DFT results

formula; symmetry; system; theory; remark; result
MgPb3S4; No. 166; (10-10) face, 5.8 Å film; DFT-HSE06; -; theoretical band gap 0.93 eV
AlGaTe5; No. 82; -; DFT-PBEsol; -; "mean electronic relative permittivity 15.51; long-wavelength refractive index (mean over directions) 3.938"
MoPt3Pd3; No. 176; (0001) face, 6.7 Å film; PET-OMAD-S (machine-learned potential); -; surface energy 1.86 J/m2
BaZn2AlGe; No. 107; (100) face, 11.1 Å film; DFT (LDA); -; work function 3.03 eV
Mg2LaPd; No. 63; (010) face, 10.4 Å film; r²SCAN+SOC; -; work function 2.76 eV
MoSeTe; No. 186; 2D sheet, 2 layers; evGW0@r²SCAN; -; theoretical band gap 1.20 eV
HfSnPt2S8; No. 1; neutral Cu interstitial, 24-atom cell, from the pure elements; HSE06+D3(BJ); doubtful: it includes the strain energy of another functional's geometry; defect formation energy 0.39 eV
MgRuCo2C; No. 123; -; DFT-PBEsol; -; "lattice constant a 3.773 Å; lattice constant c 3.976 Å"
Ta3MoS7Se; No. 160; neutral native Mo interstitial, 36-atom cell, from the pure elements; rev-vdW-DF2; doubtful: it includes the strain energy of another functional's geometry; defect formation energy 1.50 eV
Mg4In3Ga; No. 123; (110) face, 4.5 Å film; HSE12; doubtful; work function 3.85 eV
Mg2Ni3As; No. 166; -; r²SCAN-L; -; density of states within about 0.4 eV of the Fermi level 0.498 states/eV per atom
SrBi2O4; No. 12; Br atom occupying an O lattice site (site 3 of 4), 1 in 16; r²SCAN+D3(BJ); -; "lattice constant a 19.92 Å; lattice constant b 4.298 Å; lattice constant c 6.419 Å; mean distance from the doped site to its nearest neighbour 2.914 Å; change in volume per atom 9.184 %"
Sc2BiO; No. 129; (100) face, 10.5 Å film; DFT-PBEsol; -; work function 3.23 eV
HfSc5Ru4Ni2; No. 139; -; DFT-PBEsol; -; volume 15.8 Å³/atom
Nb2IrAl3; No. 194; (10-10) face, 4.5 Å film; DFT-HSE06; -; theoretical band gap 0.00 eV
Fe2Nb2O7; No. 12; (010) face, 4.0 Å film; DFT-r2SCAN; -; largest spin moment on one atom 3.475 μB
LuScInF7; No. 71; -; vdW-DF-C09; -; hole mass (harmonic mean over directions) 3.106 m_e
LuB2C; Pbam; -; DFT-r2SCAN; -; theoretical band gap 0.00 eV
Cs2K2SnGeF12; No. 5; -; SevenNet-l3i5 (machine-learned potential); -; "shear modulus (Hill average) 6.86 GPa; Young's modulus (Hill average) 18.03 GPa; highest zone-centre vibration of the computed cell 559.3 cm⁻¹; energy of mixing from CsKSnF6 and CsKGeF6 in the P312 structure 0.916 meV/atom; Poisson's ratio (Hill average) 0.314; longitudinal speed of sound in a polycrystal 2.880 km/s"
Ti3TaWC5; No. 160; neutral Ti vacancy (site 2 of 3), 40-atom cell, from the pure elements; PET-OMat-S (machine-learned potential); doubtful: the cell's symmetry or starting geometry may have kept it from a lower structure; defect formation energy 6.76 eV
Y5ScAl4; No. 123; (110) face, 7.5 Å film; HSE12; -; work function 3.47 eV
CaLaS2; -; (110) film, about 12 Å thick ({100} on the underlying cubic axes); DFT-PBEsol; -; work function 2.11 eV
TaNbW6; No. 44; (010) face, 9.0 Å film; DFT-r2SCAN; -; surface energy 3.29 J/m2
Au6Cu3Ga2; No. 2; neutral Au vacancy (next to 6 Au, 4 Cu and 2 Ga), 33-atom cell; DFT (LDA); -; density of states within about 0.4 eV of the Fermi level 0.292 states/eV per atom
TiIr2RhAl4; No. 166; In atom occupying an Al lattice site (8-fold site), 1 in 16; DFT-r2SCAN; not the ground state; "lattice constant a 4.296 Å; lattice constant c 21.24 Å; mean distance from the doped site to its 8 nearest neighbours 2.694 Å; change in volume per atom 1.632 %"
Ge2STe; No. 11; (100) face, 11.5 Å film; DFT-HSE06; doubtful: the cells may differ in a second way, such as a distortion that only some of them made, so their differences needn't come from the stated change; theoretical smallest direct gap 1.431 eV
chalcopyrite AgAlSe2; -; -; DFT-PBEsol; -; "elastic constant C44 23.03 GPa; Poisson's ratio (Hill average) 0.366; longitudinal speed of sound in a polycrystal 4.137 km/s; transverse speed of sound in a polycrystal 1.902 km/s; elastic Debye temperature 220.9 K"
In5NP4; No. 160; -; DFT (LDA); doubtful: it includes the strain energy of another functional's geometry; energy of formation -0.10 eV/atom
Pd5BiSe2; I4/mmm; sheet, 2 layers; rVV10; doubtful; density of states within about 0.2 eV of the Fermi level 0.633 states/eV per atom
BaPdP; No. 109; -; MACE-MPA-0 (machine-learned potential); -; volume 24.5 Å³/atom
BaIrAs2; No. 63; -; vdW-DF2; -; density of states within about 0.2 eV of the Fermi level 0.407 states/eV per atom
MnTa2F12; No. 2; -; DFT (LDA); -; net moment 0.33 μB/atom